Within r2SCAN, LiGe2N3 (space group Cmc2_1, #36) (at 600 kelvin) is found to have a κL,a of 18 W m-1 K-1, a lattice contribution to the b-axis thermal conductivity of 23 W m-1 K-1 and a lattice thermal conductivity along [001] of 27 W m-1 K-1.
BaGe2F6 (space group C2/c, #15) (at 300 kelvin) was studied in r2SCAN, where its κ_lat equals 0.74 W m-1 K-1, its isotopically pure lattice thermal conductivity equals 0.74 W m-1 K-1, its lattice thermal conductivity at a grain size of 100 nm equals 0.68 W m-1 K-1, its lattice component of thermal diffusivity equals 0.36 mm²/s, its ρc_v equals 2.06 MJ/(m³ K) and its anharmonic linewidth/frequency (heat-capacity-weighted, %) equals 7.2.